Relaxed structures from a DFT study of Cd on B's site at the B core of the 30° Shockley partial in BAs (F-43m)

They can include metastable forms and reference structures, such as a clean host or a free molecule. Learned potentials proposed many of the starting structures, and made any amorphous part.

The defect in the dipole's cell (As288B287Cd, charge -1), relaxed in r2SCAN:
576
Lattice="18.0959 -16.6167 0.8433 17.1672 16.6167 -0.6945 0 0 13.5337" pbc="T T T"
As 10.559 7.941 -0.256
B 12.535 8.63 -0.16
B 24.256 8.642 -0.214
B 14.579 3.103 -0.057
B 20.442 3.112 -0.052
As 14.529 5.175 -0.111
As 20.397 5.18 -0.096
B 16.485 5.864 -0.091
B 22.333 5.885 -0.141
As 16.467 7.936 -0.102
As 22.316 7.943 -0.149
B 18.422 8.625 -0.099
As 12.556 10.714 -0.136
As 18.428 10.696 -0.074
B 14.532 11.396 -0.077
B 20.379 11.385 -0.095
As 18.508 2.413 -0.023
As 14.584 13.472 -0.008
As 20.406 13.456 -0.04
B 16.555 14.166 0.011
As 16.66 -0.352 0.086
B 12.799 0.331 0.077
B 18.589 0.342 0.063
As 20.647 -3.107 0.231
B 22.576 -2.421 0.233
As 10.905 -0.386 0.152
B 10.938 -2.47 0.255
As 24.716 -5.85 0.388
B 9.05 -5.299 0.4
As 9.052 -3.28 0.396
As 7.089 -5.933 0.497
B 26.74 -5.207 0.556
B 5.178 -2.472 0.608
As 26.905 -3.156 0.713
As 5.226 -0.371 0.742
B 3.344 0.353 0.829
B 28.821 -2.413 0.872
As 34.775 -0.356 0.973
B 32.857 0.35 1.02
As 3.545 2.435 1.008
B 5.551 3.111 1.085
As 28.869 -0.312 1.172
As 5.594 5.188 1.16
B 29.114 3.184 1.292
As 29.136 5.233 1.32
B 7.581 5.85 1.325
B 25.249 5.92 1.439
As 25.237 7.966 1.449
B 9.586 8.617 1.426
As 9.649 2.364 1.5
As 27.181 2.517 1.474
As 11.568 5.164 1.5
As 23.313 5.214 1.544
As 13.522 7.939 1.547
As 21.432 2.425 1.64
B 11.61 3.087 1.566
B 23.348 3.16 1.586
As 17.471 5.174 1.609
B 13.533 5.862 1.562
B 19.416 5.866 1.597
As 19.397 7.933 1.587
B 15.487 8.627 1.587
B 21.342 8.626 1.556
As 15.501 10.703 1.615
As 21.342 10.687 1.576
B 17.463 11.393 1.629
As 8.094 -0.562 1.748
As 25.411 -0.313 1.729
B 21.532 0.348 1.714
As 15.575 2.411 1.661
B 17.519 3.104 1.657
As 17.507 13.468 1.692
B 19.462 14.164 1.679
B 17.748 -13.475 1.845
As 13.746 -0.363 1.803
As 19.595 -0.349 1.758
B 9.904 0.313 1.809
B 15.675 0.34 1.769
As 15.79 -14.175 1.854
As 17.795 -11.403 1.907
B 19.758 -10.713 1.925
B 15.86 -7.946 1.946
As 15.844 -5.879 1.935
B 17.787 -5.186 1.925
As 11.91 -3.143 1.949
As 17.726 -3.114 1.883
B 13.833 -2.433 1.886
B 19.655 -2.423 1.885
B 13.911 -10.698 1.957
As 13.915 -8.636 1.976
As 19.776 -8.638 1.95
B 21.741 -7.952 1.994
As 21.735 -5.873 1.975
B 11.943 -5.209 1.99
B 23.701 -5.179 2.042
As 23.68 -3.101 1.957
As 25.699 -8.669 2.148
B 10.021 -7.976 2.077
As 10.013 -5.928 2.084
B 8.069 -2.568 2.078
B 25.664 -2.389 2.109
B 6.118 -5.25 2.213
As 6.131 -3.199 2.25
B 27.173 0.561 2.168
As 27.707 -5.923 2.259
B 29.689 -5.214 2.403
B 6.347 0.317 2.412
As 29.787 -3.13 2.511
As 2.385 -0.359 2.503
B 31.759 -2.449 2.562
B 0.468 0.35 2.552
As 31.914 -0.357 2.705
B 30.035 0.348 2.781
As 6.555 2.385 2.769
As 30.082 2.452 2.925
B 28.166 5.923 3.032
B 8.578 3.025 3.096
B 26.208 3.284 3.126
As 8.581 5.132 3.063
As 26.205 5.29 3.124
As 10.567 7.922 3.139
B 10.563 5.833 3.165
B 22.337 5.889 3.244
As 22.317 7.947 3.236
B 12.539 8.623 3.231
B 24.263 8.634 3.169
As 12.621 2.396 3.305
As 24.323 2.46 3.264
B 14.573 3.099 3.328
B 20.447 3.109 3.329
As 14.527 5.171 3.273
As 20.401 5.18 3.287
B 16.483 5.863 3.292
As 16.468 7.935 3.281
B 18.423 8.626 3.283
As 12.56 10.708 3.26
As 18.433 10.698 3.307
B 14.535 11.394 3.316
B 20.385 11.39 3.286
As 20.423 13.462 3.339
As 22.479 -0.34 3.444
B 18.611 0.344 3.442
B 24.366 0.363 3.367
As 18.512 2.415 3.36
As 14.6 13.471 3.396
B 16.563 14.167 3.41
As 18.701 -14.176 3.525
As 16.677 -0.352 3.466
B 12.74 0.329 3.48
B 14.848 -13.464 3.574
B 20.677 -13.477 3.551
As 14.878 -11.396 3.627
As 20.732 -11.404 3.618
B 16.828 -10.706 3.609
As 16.839 -8.636 3.633
B 18.793 -7.947 3.637
As 18.78 -5.875 3.624
B 14.863 -5.19 3.626
B 20.735 -5.186 3.646
As 14.815 -3.122 3.583
As 20.689 -3.113 3.585
B 10.922 -2.458 3.642
B 16.744 -2.424 3.558
B 22.645 -2.413 3.602
As 10.808 -0.394 3.556
B 22.709 -10.724 3.681
As 11.001 -8.65 3.742
As 22.733 -8.64 3.703
B 12.94 -7.95 3.679
As 12.927 -5.889 3.67
B 24.709 -7.956 3.803
As 24.716 -5.859 3.77
B 9.025 -5.235 3.789
As 9.012 -3.169 3.788
As 7.087 -5.928 3.881
B 26.699 -5.152 3.874
As 26.704 -3.037 3.859
B 5.209 -2.475 3.987
B 27.231 0.56 3.993
As 5.343 -0.389 4.1
B 28.755 -2.397 4.159
B 3.416 0.344 4.183
As 34.756 -0.354 4.386
As 28.992 -0.319 4.422
B 32.836 0.353 4.436
As 3.559 2.43 4.383
B 5.558 3.105 4.456
As 5.599 5.187 4.537
B 29.133 3.194 4.641
As 27.211 2.514 4.706
As 29.143 5.239 4.693
B 7.584 5.85 4.706
B 25.246 5.922 4.846
As 25.236 7.967 4.848
B 9.574 8.648 4.787
As 9.623 2.352 4.891
As 11.566 5.146 4.886
As 23.315 5.202 4.924
B 13.532 5.853 4.947
As 13.525 7.931 4.932
B 21.338 8.631 4.937
As 25.522 -0.283 5
As 15.576 2.411 5.041
As 21.429 2.421 5.029
B 11.6 3.07 4.952
B 17.518 3.106 5.037
B 23.353 3.133 4.96
As 17.47 5.175 4.991
B 19.415 5.867 4.977
As 19.395 7.934 4.969
B 15.491 8.622 4.971
As 15.509 10.696 4.998
As 21.338 10.688 4.96
B 17.47 11.391 5.012
B 15.683 0.341 5.137
B 21.515 0.347 5.126
As 17.526 13.465 5.072
B 19.478 14.163 5.058
As 15.787 -14.172 5.246
B 17.746 -13.472 5.235
As 13.761 -0.362 5.166
As 19.588 -0.349 5.158
B 9.796 0.3 5.247
As 17.794 -11.4 5.292
B 13.915 -10.694 5.336
B 19.757 -10.709 5.31
As 19.778 -8.634 5.334
B 15.863 -7.943 5.329
As 15.846 -5.877 5.318
B 17.791 -5.185 5.307
As 11.91 -3.144 5.325
As 17.744 -3.114 5.257
As 23.681 -3.081 5.346
B 13.83 -2.433 5.263
B 19.69 -2.422 5.254
As 13.918 -8.634 5.358
B 10.02 -7.978 5.447
B 21.744 -7.946 5.378
As 10.014 -5.932 5.447
As 21.74 -5.865 5.358
B 11.943 -5.21 5.367
B 23.708 -5.167 5.422
B 25.651 -2.349 5.414
As 25.698 -8.666 5.529
B 8.043 -2.561 5.546
As 27.682 -5.863 5.613
B 6.112 -5.255 5.6
As 6.116 -3.207 5.65
B 29.667 -5.192 5.78
As 29.707 -3.102 5.865
B 31.709 -2.435 5.928
As 8.034 -0.558 5.912
As 2.419 -0.36 5.865
B 6.233 0.336 5.852
B 0.502 0.352 5.918
As 31.813 -0.341 6.114
B 29.862 0.384 6.201
As 6.529 2.397 6.164
As 30.033 2.468 6.314
As 8.575 5.136 6.447
B 28.172 5.915 6.412
B 8.568 3.031 6.483
B 26.264 3.131 6.492
As 26.237 5.21 6.497
B 10.56 5.835 6.535
As 10.564 7.925 6.502
B 24.255 8.645 6.549
As 24.343 2.452 6.64
B 22.329 5.894 6.615
As 22.313 7.949 6.612
B 12.536 8.626 6.604
As 12.556 10.713 6.63
B 24.515 0.388 6.725
As 12.63 2.397 6.687
As 18.504 2.414 6.74
B 14.579 3.102 6.711
B 20.438 3.113 6.71
As 14.53 5.173 6.657
As 20.395 5.182 6.667
B 16.485 5.864 6.677
As 16.469 7.935 6.667
B 18.423 8.625 6.668
As 18.431 10.696 6.694
B 14.535 11.395 6.686
B 20.38 11.387 6.672
As 14.601 13.472 6.75
As 20.409 13.457 6.729
As 16.657 -0.353 6.849
As 22.558 -0.335 6.812
B 12.798 0.33 6.844
B 18.585 0.343 6.825
B 16.568 14.167 6.772
As 18.714 -14.174 6.905
B 20.687 -13.478 6.928
B 16.741 -2.424 6.929
As 10.904 -0.386 6.919
B 14.826 -13.469 6.96
As 14.87 -11.398 7.012
As 20.736 -11.404 6.998
B 16.824 -10.708 6.993
As 16.839 -8.636 7.016
B 18.794 -7.946 7.021
As 18.782 -5.873 7.007
B 14.859 -5.19 7.008
B 20.739 -5.181 7.029
As 14.811 -3.121 6.959
As 20.694 -3.106 6.968
B 10.935 -2.47 7.022
B 22.653 -2.407 6.992
B 22.712 -10.726 7.062
As 10.995 -8.647 7.124
As 22.734 -8.641 7.086
B 12.938 -7.951 7.062
As 12.921 -5.889 7.053
B 24.709 -7.954 7.185
As 24.712 -5.854 7.153
B 9.05 -5.299 7.166
As 9.051 -3.28 7.163
As 26.684 -3.012 7.178
As 7.089 -5.931 7.263
B 26.688 -5.137 7.252
B 5.18 -2.471 7.377
As 5.228 -0.37 7.51
B 28.721 -2.372 7.554
B 3.345 0.353 7.596
As 34.778 -0.355 7.74
B 32.861 0.355 7.789
As 3.546 2.435 7.775
As 28.858 -0.287 7.925
B 5.551 3.111 7.851
As 5.594 5.189 7.925
B 29.115 3.194 8.055
As 29.138 5.24 8.085
B 7.58 5.852 8.09
B 9.582 8.628 8.149
As 27.177 2.546 8.23
B 25.246 5.927 8.198
As 25.236 7.97 8.211
As 9.649 2.364 8.268
B 11.61 3.087 8.334
B 23.34 3.172 8.316
As 11.568 5.164 8.267
As 23.31 5.222 8.287
B 13.533 5.862 8.328
As 13.522 7.94 8.313
B 21.342 8.626 8.321
As 21.343 10.687 8.343
As 15.575 2.411 8.428
As 21.427 2.429 8.399
B 17.518 3.104 8.423
As 17.471 5.174 8.376
B 19.417 5.867 8.363
As 19.397 7.933 8.354
B 15.487 8.628 8.354
As 15.501 10.703 8.381
B 17.463 11.393 8.395
B 19.463 14.164 8.447
As 8.094 -0.562 8.515
As 19.587 -0.347 8.516
As 25.398 -0.277 8.507
B 15.675 0.34 8.534
B 21.518 0.353 8.482
As 17.507 13.468 8.458
As 15.792 -14.171 8.62
B 17.75 -13.473 8.612
As 17.728 -3.114 8.627
B 19.658 -2.422 8.618
As 13.746 -0.363 8.569
B 9.904 0.313 8.577
As 17.796 -11.401 8.673
B 13.912 -10.694 8.722
B 19.758 -10.712 8.691
As 13.916 -8.634 8.741
As 19.776 -8.637 8.717
B 15.861 -7.944 8.711
As 15.844 -5.878 8.698
As 21.734 -5.87 8.742
B 17.787 -5.186 8.686
As 11.91 -3.142 8.716
As 23.664 -3.089 8.739
B 13.834 -2.433 8.651
B 10.021 -7.974 8.841
B 21.741 -7.95 8.761
As 10.014 -5.927 8.85
B 11.943 -5.208 8.756
B 23.699 -5.171 8.807
B 8.069 -2.568 8.846
B 25.631 -2.355 8.761
As 25.698 -8.666 8.911
B 27.17 0.608 8.917
As 27.692 -5.901 8.974
B 6.118 -5.251 8.98
As 6.131 -3.199 9.019
B 29.675 -5.199 9.15
As 29.759 -3.11 9.215
B 6.348 0.318 9.18
B 31.751 -2.445 9.284
As 2.386 -0.359 9.271
B 0.468 0.35 9.319
As 31.906 -0.356 9.465
As 6.555 2.387 9.536
B 30.026 0.351 9.551
As 30.079 2.46 9.692
As 8.579 5.138 9.828
B 28.168 5.932 9.798
B 8.578 3.029 9.863
B 26.2 3.31 9.882
As 26.203 5.308 9.887
B 10.559 5.847 9.924
As 10.559 7.943 9.89
B 24.264 8.632 9.935
As 24.295 2.515 9.995
As 14.527 5.173 10.04
B 22.339 5.884 10.004
As 16.467 7.936 10.048
As 22.319 7.943 10
B 12.533 8.633 9.99
As 12.551 10.72 10.015
B 24.313 0.46 10.082
As 12.621 2.399 10.074
As 18.513 2.415 10.125
B 14.574 3.101 10.096
B 20.447 3.112 10.095
As 20.401 5.18 10.052
B 16.483 5.864 10.06
B 18.422 8.626 10.05
As 18.431 10.698 10.075
B 14.528 11.398 10.075
B 20.385 11.388 10.054
As 14.579 13.474 10.145
As 20.42 13.46 10.108
As 16.677 -0.351 10.231
As 22.461 -0.33 10.207
B 12.74 0.331 10.248
B 18.608 0.344 10.206
B 16.549 14.166 10.169
As 18.7 -14.177 10.292
B 14.847 -13.462 10.338
B 20.676 -13.478 10.317
As 14.821 -3.121 10.345
As 20.64 -3.112 10.324
As 26.848 -3.122 10.35
B 16.753 -2.423 10.316
B 22.562 -2.417 10.347
As 10.808 -0.393 10.324
As 14.878 -11.393 10.394
As 20.729 -11.406 10.385
B 16.827 -10.707 10.375
B 22.707 -10.726 10.447
As 16.837 -8.637 10.398
B 18.789 -7.951 10.403
B 12.943 -7.946 10.445
As 12.929 -5.886 10.436
As 18.774 -5.879 10.389
B 14.866 -5.189 10.391
B 20.724 -5.191 10.41
B 10.924 -2.458 10.41
As 11.003 -8.644 10.508
As 22.728 -8.644 10.47
As 24.708 -5.851 10.536
B 24.705 -7.949 10.566
As 7.088 -5.929 10.648
B 9.026 -5.235 10.556
B 26.713 -5.172 10.597
As 9.014 -3.169 10.556
B 27.243 0.662 10.727
B 5.207 -2.476 10.756
B 28.781 -2.402 10.876
As 5.342 -0.389 10.868
B 3.415 0.344 10.95
As 34.751 -0.356 11.15
As 28.957 -0.316 11.178
B 32.828 0.349 11.2
As 3.558 2.43 11.15
B 5.557 3.107 11.223
As 5.599 5.188 11.304
B 29.151 3.231 11.408
As 27.236 2.573 11.461
As 29.156 5.262 11.46
B 7.584 5.856 11.471
B 9.573 8.66 11.549
B 25.247 5.923 11.617
As 25.237 7.968 11.618
As 25.478 0.008 11.664
As 9.622 2.355 11.658
B 11.597 3.079 11.719
B 23.348 3.146 11.728
As 11.562 5.159 11.651
As 23.314 5.208 11.694
B 13.529 5.859 11.712
B 19.417 5.866 11.745
As 13.52 7.938 11.696
As 19.396 7.933 11.737
B 15.486 8.626 11.737
B 21.34 8.624 11.705
As 21.339 10.684 11.728
As 15.579 2.411 11.808
As 21.427 2.427 11.796
B 17.521 3.105 11.805
As 17.471 5.174 11.759
As 15.502 10.701 11.762
B 17.465 11.391 11.777
As 17.511 13.465 11.838
B 19.468 14.163 11.825
As 13.764 -0.362 11.933
As 19.583 -0.347 11.924
B 15.686 0.341 11.905
B 21.506 0.354 11.892
As 15.78 -14.176 12.011
B 17.739 -13.478 12.001
As 17.739 -3.113 12.024
B 13.837 -2.433 12.03
B 19.676 -2.42 12.021
B 9.796 0.301 12.014
As 17.787 -11.409 12.059
B 13.924 -10.68 12.103
B 19.746 -10.723 12.077
As 19.762 -8.655 12.101
As 13.923 -8.625 12.125
B 21.716 -7.979 12.145
B 15.866 -7.939 12.096
As 15.848 -5.874 12.085
As 21.707 -5.915 12.126
B 11.945 -5.209 12.134
B 17.791 -5.184 12.074
As 23.416 -3.17 12.086
As 11.914 -3.143 12.092
B 10.022 -7.977 12.215
As 10.016 -5.931 12.215
B 23.643 -5.212 12.182
As 25.698 -8.658 12.294
B 8.043 -2.561 12.313
Cd 25.695 -2.318 12.33
As 27.685 -5.855 12.379
B 6.113 -5.257 12.368
As 6.116 -3.208 12.417
B 29.67 -5.192 12.544
As 29.706 -3.106 12.627
As 2.416 -0.36 12.631
B 6.233 0.336 12.62
B 31.7 -2.439 12.69
As 8.034 -0.558 12.678
B 0.498 0.35 12.684
As 31.802 -0.345 12.876
As 6.529 2.398 12.931
B 29.846 0.374 12.962
As 30.025 2.464 13.08
B 8.568 3.034 13.25
As 8.575 5.139 13.214
B 28.174 5.918 13.182
B 26.269 3.13 13.267
As 26.241 5.209 13.271
B 10.557 5.846 13.307
As 24.331 2.481 13.431
B 24.501 0.439 13.478
As 12.63 2.4 13.452
As 22.556 -0.339 13.567
As 18.71 -14.177 13.671
B 14.821 -13.474 13.728
B 20.684 -13.48 13.696
As 14.815 -3.121 13.73
B 16.747 -2.424 13.705
As 14.868 -11.4 13.779
As 20.733 -11.407 13.765
B 16.821 -10.712 13.761
B 22.711 -10.729 13.83
As 16.835 -8.639 13.784
B 18.788 -7.951 13.789
B 12.94 -7.949 13.83
As 12.923 -5.888 13.822
As 18.776 -5.878 13.777
B 14.861 -5.189 13.777
B 20.728 -5.188 13.799
As 10.997 -8.645 13.894
As 22.731 -8.645 13.852
B 24.709 -7.95 13.952
